Simulation summary

rhombohedral BaMoO3 in R-3m, neutral molybdenum vacancy (site 1 of 2), 30-atom supercell
functional: DFT-PBEsol
remark: doubtful
net spin moment of the cell: 3.157 μB

orthorhombic AlIn3NPAs2 in Pmm2
functional: revTPSS
remark: doubtful: it includes the strain energy of another functional's geometry
formation energy: -0.1 eV per atom